Computed values

C on N's site with added H near the interface of SiO2 on the polar faces of GaN, 3.9 Å from the SiO₂/Ga-face GaN(0001) interface (interface 1), on the GaN side by HSE06 (remark: one site in one model; not checked against measurements) -> binding energy (positive if bound) relative to interstitial H 4.8 Å into the GaN (Fermi level at the VBM of GaN) 0.31 eV, binding energy (positive if bound) relative to interstitial H 4.8 Å into the GaN (Fermi level at mid-gap of GaN) 1.31 eV, binding energy (positive if bound) relative to interstitial H 4.8 Å into the GaN (Fermi level at the CBM of GaN) 0.55 eV